Calculated properties

crystal  symmetry  case  lab value  functional  remark  result
α-quartz germanium dioxide  -  -3% equibiaxial strain in (0001)  -  SG4  -  E(ε) − E(0) 6.162 meV atom⁻¹; avg. in-plane stress (+ = tension) -2.107 GPa
Pd2CuZn  C2/m  -  -  PET-OMat-S (machine-learned potential)  -  formation energy per atom -0.28 eV atom⁻¹
SnReS4  Cm  -  -  r2SCAN+rVV10  without LO-TO splitting  highest optical phonon frequency at Γ 406 cm-1
MgTaIr2  P4/mmm  -  -  OFR2  -  atomic volume 15.4 Å³/atom
chlorotrifluoromethane  Cmc21  at 8 gigapascals  -  MACE-MPA-0+D3(BJ) (machine-learned potential)  without LO-TO splitting  highest optical phonon frequency at Γ 1081 cm-1
lithium thiogallate  I-42d  -  -  MVS  -  electron effective mass 0.42 m_0
LiCaCoH6  F-43m  -  -  LAK  -  formation energy per atom -0.47 eV atom⁻¹
ordered PbS0.2Se0.8  R3m  -  -  GW (G0W0 from r2SCAN)  -  computed band gap 1.28 eV
Ag2CdGeS4  I-42m  -  Ag2CdGeS4 (orthorhombic): band gap 2.32 eV  MN15-L  -  computed band gap 1.24 eV
KRbLaSbSe4  P2/m  -  -  DFT (r2SCAN)  doubtful  direction-averaged hole mass mh (harmonic mean) 0.784 m_0
NaC2N2Br  C2/m  -  -  hybrid DFT (HSE06)  -  computed lowest direct band-gap energy E_dir 6.477 eV
Hf2ZnIn  P4/mmm  -  -  hybrid DFT (HSE06)  -  computed band gap 0.00 eV
Mg9InAl2  P4/mmm  -  -  hybrid DFT (HSE06)  -  computed band gap 0.00 eV
CaCd3O4  Pm-3m  -  -  MACE-MPA-0 (machine-learned potential)  -  atomic volume 13.7 Å³/atom
CdIn2Se2Te2  C2  -  -  DFT (PBEsol)  doubtful  ε∞ (isotropic average) 9.461; n_avg (long-wavelength limit, mean over directions) 3.076
Ta3Al5  Cmmm  -  -  DFT (PBEsol)  -  formation energy per atom -0.22 eV atom⁻¹